Computed values

When the band of the torsion of OH bonded to Hf (one mode per cell) at the reacting site before the step Hf-O-H* + SiH(NMe2)3 → Hf-O-SiH(NMe2)2* + HNMe2 (earlier: HfCl4 binds at O-H and loses Cl as HCl, then H2O replaces the grafted group's Cl with OH, releasing HCl (three times)) on α-cristobalite SiO₂(101) surface with 4.9 single silanol groups per nm² (1.6 nm² cell) is calculated with PBEsol (remark: such values missed their lab check in r2SCAN+rVV10; less sure, as it couples to atoms that were held), the harmonic wavenumber is 419 cm-1.